{"formula": "Sc3Pd2In3", "sg": "P-62m", "case": "neutral Pd vacancy, 24-atom cell, from the pure elements", "xc": "DFT (r2SCAN)", "defect formation enthalpy ΔHf [eV]": 2.08}
{"formula": "Ca4GeSe5", "sg": "I4", "case": "neutral interstitial H atom (H_i), 30-atom cell, μi = μi(pure element)", "xc": "DFT (r2SCAN)", "defect formation enthalpy ΔHf [eV]": 1.40}
{"formula": "Bi2AuSb", "sg": "R-3m", "case": "neutral missing Bi atom (v_Bi), 28-atom cell, μi = μi(pure element)", "xc": "DFT (PBEsol)", "defect formation enthalpy ΔHf [eV]": 1.07}
{"formula": "Cd2MgTe3", "sg": "P3m1", "case": "neutral missing Cd atom (v_Cd) (site 4 of 4), 36-atom cell, μi = μi(pure element)", "xc": "DFT (r2SCAN)", "defect formation enthalpy ΔHf [eV]": 3.10}